Calculated properties

When amorphous Ni60Nb40 with one Nb atom replaced by Sn (mean over sites) is calculated with RPBE on r2SCAN geometries (remark: not checked against measurements; a learned potential made the glass; only 1 site gave a value; sites were chosen for an easy hop of the host's atom), the binding energy to a neighbouring Nb vacancy (positive if they attract) is 0.00 eV.
We ran RPBE on r2SCAN geometries on amorphous NbN with one Nb atom replaced by Li (mean over sites) (remark: not checked against measurements; a learned potential made the glass; only 2 sites gave a value; sites were chosen for an easy hop of the host's atom) and found that its binding energy to a neighbouring Nb vacancy (positive if they attract) is 0.02 eV.